DFT results

Crystal & Space group & Method & Bulk modulus [GPa] \\
\hline
AuHgS & C2/m, No. 12 & DFT-PBEsol & 36 \\
TaNb2Se6H3 & Cm & rVV10 & 53 \\
IrNi$_{3}$ & P4/mmm, No. 123 & DFT-PBEsol & 258 \\
ZrTiGe2O8 & I-4 & DFT-HSE06 & 225 \\
Ba$_{2}$MgF$_{6}$ & I4/mmm, No. 139 & DFT-PBEsol & 65 \\
Cs$_{2}$AuMnBr$_{6}$ & I4/mmm, No. 139 & DFT-PBEsol & 15 \\
CuAg3In4Te8 & R3m & PET-MAD-S 1.6 (machine-learned potential) & 38 \\
Ba$_{2}$CaAl$_{2}$P$_{4}$ & C2/m, No. 12 & PET-OMat-S+D3(BJ) (machine-learned potential) & 51 \\